DFT results

Formula & Case & Functional & Remark & Result \\
\hline
the reaction Mo(NH)(CO)* → Mo(CO)* + NH* on Mo/N-terminated β-Mo2N(001) & - & RPBE//rev-vdW-DF2 & - & E$_{TS}$ − E$_{IS}$, with the adsorbed reactant as initial state 0.92 eV \\
Al–ligand bond cleavage in adsorbed Al(CH$_3$CH(CH$_2$)CH$_3$)3I yielding surface-bound Al(CH$_3$CH(CH$_2$)CH$_3$)2I and CH$_3$CH(CH$_2$)CH$_3$ fragments on Al-terminated Al$_3$Ta(110) & - & r²SCAN+rVV10//rev-vdW-DF2 & the same calculation in rev-vdW-DF2 missed its lab check; only an estimate, as no saddle converged & E$_{TS}$ − E$_{IS}$, with the adsorbed reactant as initial state 0.59 eV \\
elementary step COH* + * → CO* + H* on θ-CuAl$_2$(001) with Al termination & - & RPBE//rev-vdW-DF2 & - & E$_{TS}$ − E$_{IS}$, with the adsorbed reactant as initial state 1.22 eV \\
SiH$_3$SiH$_2$* → SiH$_3$* + SiH$_2$* on Si-terminated tetragonal MoSi$_2$(112) & - & optB88-vdW//rev-vdW-DF2 & the same calculation in rev-vdW-DF2 missed its lab check & E$_{TS}$ − E$_{IS}$, with the adsorbed reactant as initial state 0.65 eV \\
CH$_2$CCHC(CH$_2$)O* dissociation to CH$_2$CCHCCH$_2$* + O* at the (111) surface of molybdenum & - & rev-vdW-DF2 & this method missed its lab check & E$_{TS}$ − E$_{IS}$, with the adsorbed reactant as initial state 0.88 eV \\
SiBrCH$_3$* dissociation to CH$_3$* + SiBr* on Si-terminated TiSi$_2$ (C54) (111) & - & rev-vdW-DF2 & this method missed its lab check & E$_{TS}$ − E$_{IS}$, with the adsorbed reactant as initial state 1.35 eV \\
reaction RhO(chd)* → Rh(chd)* + O* on Rh(111) & chd: 1,3-cyclohexadiene & rev-vdW-DF2 & this method missed its lab check & E$_{TS}$ − E$_{IS}$, with the adsorbed reactant as initial state 0.09 eV \\
CHC* dissociation to C2* + H* at the (10-15) surface of ruthenium & - & optB88-vdW//rev-vdW-DF2 & the same calculation in rev-vdW-DF2 missed its lab check & E$_{TS}$ − E$_{IS}$, with the adsorbed reactant as initial state 0.81 eV \\
decomposition of adsorbed Ti(HBr)(NH) to adsorbed Ti(NH) and adsorbed HBr on N/Ti-terminated TiN(100) & - & r²SCAN+rVV10//rev-vdW-DF2 & the same calculation in rev-vdW-DF2 missed its lab check; freeing the products takes more than this barrier; a reactant or product has no intact minimum & E$_{TS}$ − E$_{IS}$, with the adsorbed reactant as initial state 0.43 eV \\
CH$_3$CH$_2$CH$_2$CH* dissociation to CH$_3$CH$_2$CH$_2$C* + H* at the (111) surface of nickel & - & RPBE//rev-vdW-DF2 & - & E$_{TS}$ − E$_{IS}$, with the adsorbed reactant as initial state 0.10 eV \\
the reaction Al(N(CH3)2)3* → Al(N(CH3)2)2* + N(CH3)2* on Al/Ir-terminated IrAl(110) & - & rev-vdW-DF2 & this method missed its lab check & E$_{TS}$ − E$_{IS}$, with the adsorbed reactant as initial state 0.78 eV; E$_{TS}$ relative to the gas-phase reactant -2.18 eV \\
the reaction Al(CH3)I2* → AlI2* + CH3* on Al/Sc-terminated Al3Sc(111) & - & optB88-vdW//rev-vdW-DF2 & the same calculation in rev-vdW-DF2 missed its lab check & E$_{TS}$ − E$_{IS}$, with the adsorbed reactant as initial state 1.00 eV; E$_{TS}$ relative to the gas-phase reactant -1.23 eV \\